DFT results

When RhZr3S6 in No. 148 is calculated with r²SCAN, the resistivity times mean free path along worst axis is 82.6 ×10⁻¹⁶ Ω m².
When Sr2Mg12In7 in No. 147 is calculated with r²SCAN, the resistivity times mean free path along worst axis is 29.5 ×10⁻¹⁶ Ω m².
We ran r²SCAN on Ni2CoGe in I4/mmm and found that its resistivity times mean free path along worst axis is 16.0 ×10⁻¹⁶ Ω m² and its spin polarisation of current is 46 %.
When Mg6PtGa2 in P-62m is calculated with r²SCAN, the resistivity times mean free path along worst axis is 15.1 ×10⁻¹⁶ Ω m².
When Mg5Ag4Zn2 in No. 2 is calculated with r²SCAN, the resistivity times mean free path along worst axis is 14.2 ×10⁻¹⁶ Ω m².
We ran r²SCAN on SrIrPdIn2 in No. 129 and found that its resistivity times mean free path along worst axis is 24.1 ×10⁻¹⁶ Ω m².
When Hf3Cu4Zn2 in No. 12 is calculated with r²SCAN, the resistivity times mean free path along worst axis is 14.5 ×10⁻¹⁶ Ω m².
We ran r²SCAN on V2Co9Ni in No. 123 and found that its resistivity times mean free path along worst axis is 11.5 ×10⁻¹⁶ Ω m² and its spin polarisation of current is -37 %.
We ran r²SCAN on Y2Ru2Zn3 in No. 12 and found that its resistivity times mean free path along worst axis is 21.7 ×10⁻¹⁶ Ω m².
When Na4(O2)3 in No. 9 is calculated with r²SCAN, the resistivity times mean free path along worst axis is 553 ×10⁻¹⁶ Ω m² and the spin polarisation of current is -100 %.
We ran r²SCAN on YSc2Ir in No. 63 and found that its resistivity times mean free path along worst axis is 28.2 ×10⁻¹⁶ Ω m² and its spin polarisation of current is 7 %.
When Ca4Cd3In in No. 139 is calculated with r²SCAN, the resistivity times mean free path along worst axis is 13.8 ×10⁻¹⁶ Ω m².
When La2Mg17Ru4 in No. 121 is calculated with r²SCAN, the resistivity times mean free path along worst axis is 33.4 ×10⁻¹⁶ Ω m².
When Chevrel-phase ErMo6Se8 is calculated with r²SCAN, the resistivity times mean free path along worst axis is 105 ×10⁻¹⁶ Ω m².
We ran r²SCAN on CaNi2Si2 in P4/nmm and found that its resistivity times mean free path along worst axis is 25.8 ×10⁻¹⁶ Ω m².
We ran r²SCAN on BaAgAl2Sn in I4mm and found that its resistivity times mean free path along worst axis is 126 ×10⁻¹⁶ Ω m².